First-principles data

| formula | case | functional | remark | result |
|---|---|---|---|---|
| (0001)-oriented β-Si$_3$N$_4$ with 6.0 NH$_2$ and 6.0 NH surface species per nm² | band of the scissor of NH2 bonded to two Si (one mode per cell) at the reacting site after the step N-MoF5* + N2H4 → N-MoF4(NHNH2)* + HF (earlier: MoF6 binds at N-H and loses F as HF; one surface proton had also moved), lateral cell size 1.5 nm² | r²SCAN+rVV10 | not checked against measurements; the product may have lower forms | integrated IR absorption intensity per cell, polarised along the surface normal 40 km/mol |
| amorphous SiO2 with 4.1 OH per nm² | band of the antisymmetric C-H stretch of CH2 bonded to two C (mixed with the antisymmetric C-H stretch of CH2 bonded to C and Si; one mode per cell) at the reacting site after the step O-H* + Si(nPr)Cl3 → O-Si(nPr)Cl2* + HCl, 1.5 nm² cell | r²SCAN+rVV10 | not checked against measurements; one small patch, and a learned potential made the glass; the product may have lower forms | integrated IR absorption intensity per cell, polarised along the surface normal 3.8 km/mol |
| otherwise hydrogen-terminated Si(110) surface | band of the rock of SiH3 bonded to Ge (4 modes per cell) at the reacting site after the step Si2H6(g) → SiH3* + SiH3* (at two bonded surface atoms (bare Ge and bare Ge)), lateral cell size 1.3 nm² | DFT (PBEsol) | not checked against measurements; the product may have lower forms; rough, from few k-points | infrared band strength per cell, summed over the two in-plane axes 4.4 km/mol |
| hydroxyl-terminated monoclinic HfO$_2$(-111) with 2.3 terminal and 2.3 bridged OH per nm² | band of the antisymmetric C-H stretch of CH3 bonded to C (2 modes per cell) at the reacting site after the step OH* + EtSH → SEt* + H2O, lateral cell size 1.3 nm² | DFT (PBEsol) | not checked against measurements; the product may have lower forms | integrated IR absorption intensity per cell, polarised along the surface normal 20 km/mol |